Computed values

Within PBE0-D3(BJ)//ωB97X-D3(BJ), the gas-phase oxidative addition Rh(MeCp) + SiHCl3 → RhH(SiCl3)(MeCp) (remark: the same calculation in ωB97M-V missed its lab check on transition metals' reaction enthalpies; an atom bridges the metal and another atom in the product) is found to have a reaction enthalpy at 298 K of -226.4 kJ/mol.
Within PW6B95-D3(BJ)//ωB97X-D3(BJ), the gas-phase reaction in which HBr adds oxidatively to the acetylacetonato complex Ir(acac)(CO)2 to produce IrH(acac)Br(CO)2 (acac: acetylacetonate) (remark: the same calculation in ωB97M-V missed its lab check on transition metals' reaction enthalpies; the path may end in a higher isomer of the product) is found to have a reaction enthalpy at 298 K of -52.1 kJ/mol.
Within ωB97M-V//ωB97X-D3(BJ), the gas-phase insertion MoI4 + SiF2 → Mo(SiF2I)I3 (remark: this method missed its lab check on transition metals' reaction enthalpies) is found to have a reaction enthalpy at 298 K of -114.5 kJ/mol, a Gibbs energy of reaction at 100 °C and 1 bar of -54.0 kJ/mol, a Gibbs energy of reaction at 200 °C and 1 bar of -37.2 kJ/mol, a Gibbs energy of reaction at 300 °C and 1 bar of -20.5 kJ/mol and a Gibbs energy of reaction at 400 °C and 1 bar of -3.9 kJ/mol.
the gas-phase protolysis SiH2(N(CH3)2)(OH) + H2O → SiH(N(CH3)2)(OH)2 + H2 was studied in PBE0-D3(BJ)//ωB97X-D3(BJ), where its reaction enthalpy at 298 K equals -100.6 kJ/mol.
the gas-phase oxidative addition of HBr to Pt(CH3)2(CO) to form PtH(CH3)2Br(CO) was studied in ωB97M-V//ωB97X-D3(BJ) (remark: this method missed its lab check on transition metals' reaction enthalpies; a species has a lower, rearranged form), where its reaction enthalpy at 298 K equals -66.1 kJ/mol, its Gibbs energy of reaction at 100 °C and 1 bar equals -12.2 kJ/mol, its Gibbs energy of reaction at 200 °C and 1 bar equals 2.5 kJ/mol, its Gibbs energy of reaction at 300 °C and 1 bar equals 17.0 kJ/mol and its Gibbs energy of reaction at 400 °C and 1 bar equals 31.5 kJ/mol.
Within PW6B95-D3(BJ)//ωB97X-D3(BJ), the gas-phase protolysis PtF6 + H2O2 → Pt(OOH)F5 + HF (remark: the same calculation in ωB97M-V missed its lab check on transition metals' reaction enthalpies; a species has a lower, rearranged form; strong spin-orbit coupling is left out) is found to have a reaction enthalpy at 298 K of -177.1 kJ/mol.
Within r2SCAN-D4//ωB97X-D3(BJ), gas-phase [Ni(tmeda)Cl2] + O ⟶ [Ni(CH3N(CH2)CH2CH2N(CH3)CH3)Cl2] + OH (tmeda: tetramethylethylenediamine) (remark: the same calculation in ωB97M-V missed its lab check on transition metals' reaction enthalpies; spin-contaminated) is found to have a reaction enthalpy at 298 K of -127.2 kJ/mol.
Within PBE0-D3(BJ)//ωB97X-D3(BJ), the gas-phase oxidative addition of Si2H6 to Mo(C6H6)(CO)2 to form Mo(C6H6)(SiH3)2(CO)2 (remark: the same calculation in ωB97M-V missed its lab check on transition metals' reaction enthalpies; the path may end in a higher isomer of the product) is found to have a reaction enthalpy at 298 K of -179.3 kJ/mol.
Within CCSD(T)//ωB97X-D3(BJ), the gas-phase conversion of Rh(CH3O)Cl2 to Rh(CH3O)2Cl via protonolysis by CH3OH with release of HCl (remark: the same calculation in ωB97M-V missed its lab check on transition metals' reaction enthalpies) is found to have a reaction enthalpy at 298 K of 22.1 kJ/mol.
the gas-phase protolysis Ta(N(CH3)2)5 + HI → Ta(N(CH3)2)4I + HN(CH3)2 was studied in r2SCAN-D4//ωB97X-D3(BJ) (remark: the same calculation in ωB97M-V missed its lab check on transition metals' reaction enthalpies), where its reaction enthalpy at 298 K equals -91.2 kJ/mol.
Within ωB97M-V//ωB97X-D3(BJ), the gas-phase addition Mo((CH3)3CN)2Cl2 + N2H4 → Mo((CH3)3CNH)((CH3)3CN)(NH2NH)Cl2 (remark: not checked against measurements) is found to have a reaction enthalpy at 298 K of -70.5 kJ/mol, a Gibbs energy of reaction at 100 °C and 1 bar of 2.3 kJ/mol, a Gibbs energy of reaction at 200 °C and 1 bar of 21.4 kJ/mol, a Gibbs energy of reaction at 300 °C and 1 bar of 40.2 kJ/mol and a Gibbs energy of reaction at 400 °C and 1 bar of 58.8 kJ/mol.
Within r2SCAN-D4//ωB97X-D3(BJ), the gas-phase reaction Ir(Me-amd)(CO) + CH3CH2I → Ir(Me-amd)(C2H5)I(CO) (Me-amd: N,N'-dimethylacetamidinate) (remark: the same calculation in ωB97M-V missed its lab check on transition metals' reaction enthalpies) is found to have a reaction enthalpy at 298 K of -254.3 kJ/mol.
the gas-phase oxidative addition Ru(cod)(CO)2 + CH3OH → RuH(CH3O)(cod)(CO)2 (cod: 1,5-cyclooctadiene) was studied in PW6B95-D3(BJ)//ωB97X-D3(BJ) (remark: the same calculation in ωB97M-V missed its lab check on transition metals' reaction enthalpies), where its reaction enthalpy at 298 K equals -25.4 kJ/mol.
Within PW6B95-D3(BJ)//ωB97X-D3(BJ), the metathesis reaction Si(CH3)2(OCH3)2 + Al(CH3)3 → Si(CH3)3(OCH3) + Al(CH3O)(CH3)2 in the gas phase (remark: not checked against measurements) is found to have a reaction enthalpy at 298 K of -27.0 kJ/mol.
Within ωB97M-V//ωB97X-D3(BJ), the gas-phase transfer of the ethyl ligand from CpRu(CO)2Et to GeH4, yielding CpRu(CO)2H and GeH3CH2CH3 (remark: not checked against measurements) is found to have a reaction enthalpy at 298 K of -51.3 kJ/mol, a Gibbs energy of reaction at 100 °C and 1 bar of -63.3 kJ/mol, a Gibbs energy of reaction at 200 °C and 1 bar of -66.7 kJ/mol, a Gibbs energy of reaction at 300 °C and 1 bar of -70.2 kJ/mol and a Gibbs energy of reaction at 400 °C and 1 bar of -73.8 kJ/mol.
Within r2SCAN-D4//ωB97X-D3(BJ), the protolysis reaction RuF5(g) + CH3CH(CH3)OH(g) → Ru(CH3CH(CH3)O)F4(g) + HF(g) (remark: the same calculation in ωB97M-V missed its lab check on transition metals' reaction enthalpies) is found to have a reaction enthalpy at 298 K of -74.6 kJ/mol.
the gas-phase reaction Ru(C2H5)Cp(CO)2 + C6H5OH → Ru(OC6H5)Cp(CO)2 + C2H6 (second reactant: a molecular model of a phenolic hydroxyl; surface modeled: an oxidised carbon mask, or a resist) was studied in PW6B95-D3(BJ)//ωB97X-D3(BJ) (remark: not checked against measurements), where its reaction enthalpy at 298 K equals -15.8 kJ/mol.
the gas-phase conversion of Rh(OH)2F4 to Rh(OH)3F3 via protonolysis by H2O with release of HF was studied in CCSD(T)//ωB97X-D3(BJ) (remark: the same calculation in ωB97M-V missed its lab check on transition metals' reaction enthalpies; a large T1 diagnostic), where its reaction enthalpy at 298 K equals -25.1 kJ/mol.
Within PBE0-D3(BJ)//ωB97X-D3(BJ), the gas-phase insertion SiBr4 + SiF2 → SiBr3SiBrF2 is found to have a reaction enthalpy at 298 K of -156.0 kJ/mol.
the gas-phase abstraction Cu(P(CH3)3)(acac) + NH2 → Cu(CH3C(O)CHC(CH2)O)(P(CH3)3) + NH3 (acac: acetylacetonate) was studied in ωB97M-V//ωB97X-D3(BJ) (remark: this method missed its lab check on transition metals' reaction enthalpies), where its reaction enthalpy at 298 K equals -50.9 kJ/mol, its Gibbs energy of reaction at 100 °C and 1 bar equals -51.0 kJ/mol, its Gibbs energy of reaction at 200 °C and 1 bar equals -51.4 kJ/mol, its Gibbs energy of reaction at 300 °C and 1 bar equals -51.8 kJ/mol and its Gibbs energy of reaction at 400 °C and 1 bar equals -52.3 kJ/mol.
the gas-phase conversion of RuCl2(CO)3 to Ru(NH2NH)Cl(CO)3 via protonolysis by N2H4 with release of HCl was studied in PBE0-D3(BJ)//ωB97X-D3(BJ) (remark: the same calculation in ωB97M-V missed its lab check on transition metals' reaction enthalpies), where its reaction enthalpy at 298 K equals -40.1 kJ/mol.
the gas-phase reaction MoH2Cp2 + Si(NH2)(OSiH3)3 → MoH(NH2)Cp2 + SiH(OSiH3)3 (second reactant: a molecular model of an amino group on oxide; surface modeled: silicon oxynitride) was studied in PBE0-D3(BJ)//ωB97X-D3(BJ) (remark: not checked against measurements), where its reaction enthalpy at 298 K equals 139.6 kJ/mol.
Within PBE0-D3(BJ)//ωB97X-D3(BJ), the gas-phase oxidative addition Rh(EtCp)(CO) + CH3OH → RhH(CH3O)(EtCp)(CO) (remark: the same calculation in ωB97M-V missed its lab check on transition metals' reaction enthalpies) is found to have a reaction enthalpy at 298 K of -58.3 kJ/mol.
Within r2SCAN-D4//ωB97X-D3(BJ) (ωB97X-V for some structures), the gas-phase abstraction Ni(dmap)2 + CH3 → Ni(CH3N(CH3)CHCH(CH3)O)(dmap) + CH4 (dmap: 1-dimethylamino-2-propoxide) (remark: the same calculation in ωB97M-V missed its lab check on transition metals' reaction enthalpies; spin-contaminated) is found to have a reaction enthalpy at 298 K of -77.9 kJ/mol.